DFT results

Formula; Symmetry; Case; experiment; Functional; Remark; Result
SrCaSn2O6; I-42m; -; -; GGA-PBE; -; me* 0.29 mₑ
Pt2Pd4GeSi2; Amm2; Ni substituting for Pt (4-fold site), 1 in 8; -; r²SCAN; -; electronic density of states near the Fermi level (within about 0.4 eV) 0.211 states/eV per atom
PdTe2; Pa-3; (001) surface, 6.6 Å film; -; GGA-PBEsol; -; CBM depth below vacuum 4.71 eV
As2S3; P21/c; -; formation enthalpy -88.7 kJ/mol, or -0.184 eV/atom (orpiment, single crystal, 298 K); LDA; doubtful: it includes the strain energy of another functional's geometry; E_f -0.21 eV per atom